DFT results

Q: What does DFT-r2SCAN give for Ag2 Cu4 Ga1 Sn1 in Amm2, #38 (+2% biaxial strain in (010), no Poisson relaxation)?
A: The nearest-neighbor distance averaged over all atoms is 2.623 Å, the minimum first-shell coordination distance d_min of Ag is 2.618 Å and the largest Ag–ligand distance in the first coordination shell is 3.137 Å.